[PBEsol on HSE06 geometries] monoclinic ZrO₂, zirconium-site silicon neighboring zirconium-site calcium (SiZr–CaZr), charge -1, spin 1/2, about C1 symmetry, nucleus: Zr with 7 O at 2.03 to 2.24 Å, 2.22 Å from the atom with the most spin (remark: this charge is never the stable one): quadrupole interaction constant eQV_zz/h for zirconium-91 = 27.9 MHz, atomic spin population (Voronoi partitioning) = -0.006 electrons
[ωB97M-V//r2SCAN+rVV10] 5-coordinated surface site of ScF₃ (100), ligand transfer F* + SiCl2(CH3)2 → Cl* + SiFCl(CH3)2, which hands Cl to a top Sc atom (originally bonded to 5 F), 1.62 nm² cell (remark: not checked against measurements): relative energy of the most stable bound configuration found, referenced to the separated reactants = -1.65 eV, reaction energy from the deepest bound state found to the separated products = 1.18 eV
[r²SCAN] amorphous Ga2O3, O atom (bonded to 3 Ga at 1.81 to 1.94 Å), defect-free, quenched sample 5 (remark: such values missed their lab check; a learned potential made the glass): ¹⁷O C_Q = -5.70 MHz, electric field gradient asymmetry parameter = 0.77
[B3LYP-D4/C-PCM with no outer waters] aqueous [Cu(C5H10NO2S)(H2O)3]⁺, octahedral, doublet, ligand bound by 1 amine N, 1 carboxyl O and 1 thioether S; ligand, in any protonation state: L-methioninate: harmonic wavenumber of the highest-frequency mode = 3846 1/cm
[r2SCAN+rVV10] amorphous phase of Al₂SiO₅, reaction Al-O + H2 → Al-H + H-O of one molecule with one Al-O bond, at one 1.92 Å bond picked for a low transition state, with the attacked Al bonded to 5 O, and the leaving O to 3 Al at angles of 124° and 127° to the bond, at the transition state (remark: a learned potential made the glass): net atomic charge on the attacked Al (Bader) = 2.48 e, Bader charge on the leaving O atom = -1.53 e, AIM charge on the attacking hydrogen atom from the reactant molecule = -0.51 e, atoms-in-molecules (AIM) net charge of the transferred hydrogen = 0.40 e
[LAK ΔSCF on r2SCAN geometries] TaN(001)/m-HfO₂(001)/TaN(001) MIM structure, O atom (bonded to 2 Hf at 1.90 to 1.95 Å with an angle of 140°; 2.5 Å from the defect's centre; 2.7 Å into the monoclinic HfO2(001) from the electrode's outer plane) at an O vacancy (1.9 Å into the monoclinic HfO2(001) from the electrode's outer plane) in a stack (remark: atoms' shifts narrowly missed their lab check; one small model of the interface; the stack has a lower, rebuilt form; atoms move off their sites; the shift's zero is unsure by a few tenths of an eV): O 1s core-level shift relative to the mean binding energy 3 to 5.5 Å from the metal in defect-free monoclinic HfO₂(001) = -1.10 eV
[r²SCAN] In at the symmetric Σ17 [001] tilt grain boundary with (530) boundary plane in bcc Mo, one solute atom per 0.87 nm² (remark: not checked against measurements): ΔE_seg,FS from substitutional bulk Mo, solute in as-cleaved position, negative if bound = -2.11 eV
[rev-vdW-DF2//r2SCAN+rVV10] reconstructed fluorinated wurtzite ZnO(101̄0) surface bearing F, after replacement of 1.5 O atoms per nm² with 2 F each, 1.34 nm² cell (remark: a rebuilt layer, which a real surface needn't reach): change in the vacuum level from the unmodified surface, with potentials aligned deep in the slab = 0.19 eV